compound; space group; method; average QTAIM charge of Sr [e]; average QTAIM charge of Cu [e]; average QTAIM charge of N [e]
strontium copper nitride Sr5Cu2N4; P4/ncc; r²SCAN; 1.40; 0.02; -1.76